First-principles data

- rhombohedral CuPt₃Sc₄ [R3̄m], neutral vacancy on the scandium sublattice, Sc-rich growth conditions, 6c site at fractional coordinates (0, 0, 0.13): r²SCAN (remark: ends as Cu on Sc's site beside a vacancy of Cu) defect formation energy 1.73 eV
- MgZnO2 [R-3m], Gd on Zn's site, in the growth that favours it most: r²SCAN with HSE06 band edges formation energy with Fermi level in mid gap 0.66 eV